| Compound | Space group | Method | DOS near E$_{F}$ (about ±0.2 eV) [states/eV per atom] |
|---|---|---|---|
| Ag$_{3}$Ta$_{2}$ | I4/mmm | OFR2 | 0.740 |